[PBE] Ru3RhCo2Al6 (Cm, no. 8): average volume per atom = 12.9 Å^3/atom
[GFN1-xTB (tight binding)] InGa3As4 (P-43m), +2.4% biaxial strain in the (001) plane: average volume per atom = 24.7 Å^3/atom